Computed values

Compound  Space group  Case  Method  Result
Ba3Se2S  Immm  electrons  r2SCAN with spin–orbit coupling  Seebeck coefficient at 300 K (doping 1e+18 per cm³) -500 μV/K; Seebeck coefficient at 300 K (doping 1e+19 per cm³) -304 μV/K; Seebeck coefficient at 300 K (doping 1e+20 per cm³) -128 μV/K; Seebeck coefficient at 300 K (doping 1e+21 per cm³) -32 μV/K
Cu2F5  C2/c, No. 15  -  DFT-r2SCAN  rms displacement along one axis at 298 K (Cu) 0.077 Å; rms displacement along one axis at 298 K (F) 0.102 Å